Calculated properties

[r²SCAN] B2 LiPd, +3% equibiaxial strain in (111) (remark: without LO-TO splitting): top optical phonon = 396 cm⁻¹
[HSE] Ba4N2FBr (space group R-3m) (remark: without LO-TO splitting): top optical phonon = 427 cm⁻¹
[HSE] PdCo2InSb (space group P3m1) (remark: without LO-TO splitting): top optical phonon = 296 cm⁻¹
[r²SCAN] AlB3As4 (space group R3m), at a pressure of 8 GPa (remark: without LO-TO splitting): top optical phonon = 725 cm⁻¹